Computed values

MACE-MPA-0+D3(BJ) (machine-learned potential) gives triclinic CdGa2Se2Te2 (P1) a bulk modulus of 36 GPa.
r2SCAN+rVV10 predicts that triclinic PtTeCl2 (P-1) has a bulk modulus of 29 GPa.
DFT (r2SCAN) predicts that spinel SnGe2N4 has a bulk modulus of 221 GPa.
PET-OMat-S (machine-learned potential) gives orthorhombic intermetallic Ta5Nb3Co (Imm2) a bulk modulus of 186 GPa.